{"formula": "gas-phase electron-impact dissociative ionization e + ReOF5 → ReF5⁺ + O + 2e", "xc": "CCSD(T)//ωB97X-D3(BJ)", "remark": "not checked against measurements; some of this molecule's thresholds have a large triples correction", "thermochemical threshold energy at 0 K [eV]": 15.47}